Simulation summary

Q: What does GGA-PBEsol give for MgPb2S2Se [I4mm]?
A: The ΔE_f is -0.75 eV per atom.

Task: estimate the r²SCAN result for ScMn2Zn4 [I4/mmm] (remark: not the ground state).
Answer: ΔE_f -0.22 eV per atom

Task: estimate the DFT-LDA result for C₂N₄O₄Se₃ [C2/c, monoclinic] (remark: doubtful: it includes the strain energy of another functional's geometry).
Answer: ΔE_f 0.11 eV per atom

Q: What does PET-OMat-S (machine-learned potential) give for CuW₉ [Cmmm, orthorhombic]?
A: The ΔE_f is 0.09 eV per atom.

Q: What does PET-OMat-S (machine-learned potential) give for Al₂Ag₂NiRhTi₂ [Fmm2, orthorhombic]?
A: The ΔE_f is -0.33 eV per atom.

Q: What does GGA-PBEsol give for CuFe₄Sc₅ [P4/mmm, tetragonal]?
A: The ΔE_f is -0.12 eV per atom.

Task: estimate the MS1 result for CuHgF5 [C2/m] (remark: doubtful: it includes the strain energy of another functional's geometry).
Answer: ΔE_f -1.38 eV per atom

Q: What does PET-MAD-S 1.6 (machine-learned potential) give for W2TiSiC4 [P3m1]?
A: The ΔE_f is 0.10 eV per atom.

Task: estimate the r²SCAN result for ordered Ta₀.₅Nb₀.₅Co₂Mo [P4̄m2, tetragonal].
Answer: ΔE_f 0.30 eV per atom

Task: estimate the r²SCAN+D3(BJ) result for C₄H₉NO₄S [Pc, monoclinic].
Answer: ΔE_f -0.65 eV per atom

Q: What does r²SCAN give for ZnRh₂Hf₂ [Immm, orthorhombic]?
A: The ΔE_f is -0.73 eV per atom.

Task: estimate the BEEF-vdW result for Ga₄P₃N [Pm3̄m, cubic].
Answer: ΔE_f 0.25 eV per atom